* MgScAg2F7 (space group Imm2), Cl substituting for F (site 1 of 6), 1 in 28: r2SCAN+D3(BJ)-ATM energy of substitution 1.99 eV
* tetragonal ErCu2Si2 (space group I4/mmm, No. 139), (100) surface, film thickness 5.9 Å: HSE06 (remark: doubtful: it includes the strain energy of another functional's geometry) γ_surf 0.83 J/m^2
* ZrTi2Ni4Ge4 (space group Imm2): PBEsol volume per atom 14.0 Å³/atom
* FeCo6Pd (space group P3m1), (11-20) surface, 6.3 Å film: HSE06 maximum atom-resolved spin moment 3.268 μ_B
* monoclinic Sb4S2SeTe3 (space group Cm, No. 8), nanosheet, 3 ML: r2SCAN+D3(BJ) average nearest-neighbor distance 2.792 angstrom, thickness d from the bottommost to the topmost atom 27.07 angstrom, mean spacing of neighbouring layers 9.948 angstrom
* SrCa2Ir (space group Cmcm), (001) surface, 18.4 Å film: HSE06 computed bandgap energy 0.00 eV
* Co4InSe8 (space group F-43m), Sn substituting for In, 1 in 4: r2SCAN+SOC (remark: doubtful: it includes the strain energy of another functional's geometry) energy of substitution 0.38 eV
* tetragonal K2MgSnS4 (space group I-42m, No. 121): HSE06 CBM effective mass 0.37 m₀
* tetragonal VMn2Al5 (space group I4/mmm, No. 139): PBEsol minimum optical phonon frequency ω_min at the Γ point (imaginary modes negative) 175.1 cm⁻¹
* D019 Co3Pt (space group P63/mmc, No. 194), (0001) surface, film thickness 8.2 Å: r2SCAN+rVV10 (remark: doubtful) density of electronic states g(E) within roughly 0.2 eV on either side of the Fermi level 0.787 states/eV per atom, DOS spin polarization near E_F -51.91 %
* tetragonal Rh4CoAl5 (space group P4/mmm, No. 123): SevenNet-0 (machine-learned potential) (remark: without LO-TO splitting) maximum zone-center phonon frequency (no LO-TO splitting) 372 cm⁻¹
* orthorhombic GaAl3As3Sb (space group Amm2, No. 38): HSE06 computed largest spacing between adjacent energy levels near the Fermi level 0.913 eV, computed HOMO-LUMO energy gap ΔE_HL 0.913 eV
* Cs2TaF2Br4 (space group C2/m), (110) surface, 6.1 Å film: r2SCAN+rVV10+SOC γ_surf 0.13 J/m^2
* monoclinic Au3In2Sn (space group P21/m, No. 11): PBEsol density of electronic states g(E) within roughly 0.4 eV on either side of the Fermi level 0.327 states/eV per atom
* monoclinic NiPtBi2O8 (space group P2/m, No. 10), neutral O monovacancy (next to 2 Bi and 1 Pt), 24-atom supercell, referenced to the pure elements: r2SCAN+rVV10 formation energy E_f 2.42 eV
* tetragonal TaC (space group I4/mmm, No. 139), with -1.6% equibiaxial strain applied parallel to (001): PBEsol lattice parameter along the a axis 3.092 angstrom, cell length c 4.463 angstrom
* monoclinic CuAgBiO3 (space group Pc, No. 7): SevenNet-0 (machine-learned potential) E_f -0.69 eV per atom
* tetragonal GdFe2B2 (space group I4/mmm, No. 139), (101) surface, film thickness 13.4 Å: HSE06 WF 4.61 eV
* monoclinic Y4CTe2 (space group C2/m, No. 12): r2SCAN volume per atom 25.1 Å³/atom
* triclinic TaW2MoS8 (space group P1, No. 1), neutral S on the W site (site 1 of 2), 24-atom supercell, referenced to the pure elements: rVV10 formation energy E_f 4.30 eV
* BaLaNO (space group R3m): MACE-MPA-0 (machine-learned potential) E_f -1.96 eV per atom
* Fe-langasite Ba3Fe3Si2TaO14, neutral Fe monovacancy, 46 atoms per supercell: AM05 (remark: not the ground state) computed HOMO-LUMO energy gap ΔE_HL 0.081 eV
* hexagonal YScB4 (space group P6/mmm, No. 191), Zr substitutional on Y, 1 out of 9: r2SCAN+rVV10 density of electronic states g(E) within roughly 0.4 eV on either side of the Fermi level 0.280 states/eV per atom
* orthorhombic YbPdZn (space group Pnma, No. 62), (001) surface, film thickness 11.7 Å: r2SCAN average nearest-neighbor distance 2.678 angstrom, film thickness measured between the outermost atomic centers 10.61 angstrom, separation of the closest pair of atoms 2.532 angstrom